{"compound": "BaCu2PCl", "space_group": "I4mm", "method": "PBE", "remark": "without LO-TO splitting", "ω_max(Γ) [1/cm]": 394}
{"compound": "K2ReCl6", "space_group": "Fm-3m", "system": "on the lattice of K2ReBr6", "method": "PBE", "largest local spin magnetic moment μ_spin [μ_B]": 2.353}
{"compound": "cubic perovskite barium titanate", "method": "PBEsol", "remark": "doubtful: it includes the strain energy of another functional's geometry", "energy relative to the Amm2 phase [meV per atom]": 1.11}
{"compound": "fcc cobalt", "experiment": "saturation moment per atom 1.7 μB (fcc, bulk phase value)", "method": "PBEsol", "net magnetic moment μ [μB per atom]": 1.59}
{"compound": "BaCaHf2O6", "space_group": "Pmm2", "system": "at 4 GPa", "method": "PBE", "calculated minimum direct energy gap [eV]": 3.823}
{"compound": "CaTi2O5", "space_group": "Pmmn", "system": "at 15 GPa", "method": "PBE", "unit-cell parameter a [Å]": 3.733, "unit cell dimension b [Å]": 11.47, "c-axis length [Å]": 4.043, "crystallographic density Dx [g/cm³]": 4.140, "nearest-neighbor distance averaged over all atoms [Å]": 1.890, "d_min(Ti–first shell) [Å]": 1.734}
{"compound": "WSeTe", "system": "freestanding sheet, keeping the TiSeTe lattice", "method": "HSE06", "electron affinity χ [eV]": 4.26}
{"compound": "Ca6BiSbN2", "space_group": "Fm-3m", "method": "PBEsol", "C44 [GPa]": 52.21, "Voigt-Reuss-Hill Poisson ratio ν_VRH": 0.166, "aggregate compressional wave velocity VP [km/s]": 5.419, "aggregate shear-wave velocity VS [km/s]": 3.430, "θD^el [K]": 398.2}
{"compound": "Heusler MnCo2Si", "space_group": "Fm-3m", "system": "keeping the MnCo2Ge lattice", "experiment": "unstrained MnCo2Si (full-Heusler, Fm-3m): band gap 0 eV (metallic, no gap)", "method": "LAK", "calculated bandgap energy [eV]": 0.00}
{"compound": "La2ScTiO6", "space_group": "P4/mmm", "method": "PBEsol", "electronic DOS in a window of about ±0.2 eV centered on the Fermi energy [states/eV per atom]": 0.477, "spin polarisation in the vicinity of the Fermi level [%]": 12.76, "largest local spin magnetic moment μ_spin [μ_B]": 0.149}
{"compound": "LiBiSeTe", "space_group": "Pmn21", "system": "ε_[001] = +1%, uniaxial", "method": "PBEsol", "hole effective mass (harmonic mean over directions) [mₑ]": 0.617, "energy relative to the unstrained structure [meV per atom]": 0.266, "uniaxial stress σ (positive in tension) [GPa]": 0.373}
{"compound": "cristobalite silica", "space_group": "P41212", "method": "RPBE", "remark": "doubtful: it includes the strain energy of another functional's geometry", "energy relative to the P43212 phase [meV per atom]": -0.04}